Calculated properties

| Compound | Space group | Case | Method | Theoretical smallest direct gap [eV] |
|---|---|---|---|---|
| AlNbO4 | P2/c | +1% biaxial strain in the (100) plane | hybrid DFT (HSE06) | 4.830 |
| AlSbO₄ | Cmmm, orthorhombic | - | r2SCAN0 | 4.951 |
| Cs₃Ag₂I | P4/mmm, tetragonal | - | rev-vdW-DF2 | 0.993 |
| Ga₂AlPSb₂ | Imm2, orthorhombic | constrained to the Ga₂AlPAs₂ lattice | evGW@r2SCAN | 1.175 |
| MgHfIrIn | F4̄3m, cubic | - | DD-r2SCANH | 1.724 |
| B3As2Sb | I-4m2 | +4.5% shear strain between [001] and [110] | hybrid DFT (HSE06) | 1.449 |
| CuGaC₄N₄ | P4̄3m, cubic | - | DD-r2SCANH | 6.635 |
| LaCuSnS3 | P21/m | -1% biaxial strain in the (001) plane | r2SCANh | 2.287 |